Computed values

PBEsol run on V₄N₃, (100) slab, ca. 8 Å thick, outermost vanadium exchanged for iron finished: workfunction = 4.40 eV
BEEF-vdW run on Ag₈Ge (space group I4/mmm), (100) surface plane, film thickness 17.2 Å finished: workfunction = 4.32 eV
r2SCAN run on Nb₂IrAl₃ (space group P6₃/mmc), (101̄0) surface plane, film thickness 8.9 Å finished: workfunction = 3.94 eV
r2SCAN run on Pd₆Ag₅Bi (space group Cmmm), (010) surface plane, film thickness 18.7 Å finished: workfunction = 4.58 eV
HSE06 run on HfTiCu (space group I4mm), (110) surface plane, film thickness 6.4 Å finished: workfunction = 3.92 eV
LDA run on Pt₄AuCu (space group P4/mmm), (110) surface plane, film thickness 7.8 Å finished: workfunction = 5.80 eV
HSE06 run on Pd₃AuIn (space group Cmcm), (100) surface plane, film thickness 4.6 Å finished: workfunction = 4.94 eV
PBEsol run on Sc₃CoCu₂ (space group P4/mmm), (110) surface plane, film thickness 8.9 Å finished: workfunction = 3.59 eV
r2SCAN+D3(BJ)-ATM run on Nb₄W₅ (space group I4/mmm), (100) surface plane, film thickness 9.6 Å finished: workfunction = 3.93 eV
PBEsol run on RhCo₅Ni (space group R3m), (112̄0) surface plane, film thickness 3.8 Å finished: workfunction = 4.53 eV
optPBE-vdW run on Mg₄CuZn, (100) slab, ca. 13 Å thick, outermost magnesium exchanged for cadmium finished: workfunction = 4.19 eV
PBEsol run on CaMnAsH (space group P4/nmm), (100) surface plane, film thickness 5.7 Å finished: workfunction = 3.20 eV